crystal & space group & case & theory & total spin magnetic moment of the cell [Bohr magnetons] & largest atomic spin magnetic moment [Bohr magnetons] \\
\hline
CaF2 & Fm-3m & neutral F vacancy, 24-atom cell & LDA & 1 & 0.032 \\